Computed values

Q: What does PBEsol ΔSCF on r²SCAN geometries give for a H interstitial defect next to Re on the W site (Hᵢ–Re(W)) in 2H-tungsten diselenide (2H polytype, at the measured lattice, charge 0, atom: W with 1 H at 1.81 Å and 6 Se at 2.52 to 2.58 Å, 1.8 Å from the defect) (remark: such values missed their lab check, which had only other elements)?
A: The core-level W 4f binding-energy shift (relative to the perfect crystal) is 0.13 eV.